* rhombohedral LiLa12Sn2VO24 (#146): r2SCAN density ρ 5.72 g/cm³, cohesive energy 6.43 eV atom⁻¹
* hexagonal AgIn(CO3)2 (#176): r2SCAN+rVV10 density ρ 4.88 g/cm³, energy relative to the most stable decomposition products 5 meV per atom, cohesive energy 5.24 eV atom⁻¹
* monoclinic vanadium tungsten oxide (V2W4O17) (#10): r2SCAN density ρ 5.70 g/cm³, energy relative to the most stable decomposition products 81 meV per atom, cohesive energy 6.17 eV atom⁻¹
* tetragonal NaCa3SiS3 (#111): r2SCAN density ρ 2.39 g/cm³, energy relative to the most stable decomposition products 63 meV per atom, cohesive energy 4.41 eV atom⁻¹
* trigonal BiGeSbO6 (#149): r2SCAN density ρ 7.23 g/cm³, energy relative to the most stable decomposition products 4 meV per atom, cohesive energy 4.47 eV atom⁻¹
* tetragonal strontium iridium germanide (SrIr4Ge4) (#123): r2SCAN density ρ 10.54 g/cm³, cohesive energy 5.50 eV atom⁻¹, density of states at the Fermi level 0.454 per eV per atom
* tetragonal cesium ruthenium gallium antimonide (CsRu4Ga2Sb2) (#123): PBEsol density ρ 8.19 g/cm³, energy relative to the most stable decomposition products 207 meV per atom, density of states at the Fermi level 1.07 per eV per atom
* triclinic NaCr4Ru(CO)20(C2HNF2)3(CN)F2 (#1): r2SCAN+rVV10 density ρ 2.10 g/cm³, cohesive energy 5.45 eV atom⁻¹
* rhombohedral ordered Mg0.25Cd0.25Zn0.5Se (#160): r2SCAN+rVV10 density ρ 4.89 g/cm³, energy relative to the most stable decomposition products 31 meV per atom, cohesive energy 3.10 eV atom⁻¹
* monoclinic SrO2·8H2O (#13): r2SCAN density ρ 1.99 g/cm³, energy relative to the most stable decomposition products 37 meV per atom, cohesive energy 3.66 eV atom⁻¹; vs measured: SrO2(H2O)8 (P4/mcc): density = 1.951 g/cm³
* trigonal Cs2Pd9Pt4Rh2Te30 (#162): r2SCAN+rVV10 density ρ 8.03 g/cm³, energy relative to the most stable decomposition products 28 meV per atom, cohesive energy 3.68 eV atom⁻¹, density of states at the Fermi level 0.35 per eV per atom
* triclinic vanadium tungsten molybdenum oxide (V2W3MoO17) (#2): r2SCAN density ρ 5.31 g/cm³, energy relative to the most stable decomposition products 73 meV per atom, cohesive energy 6.04 eV atom⁻¹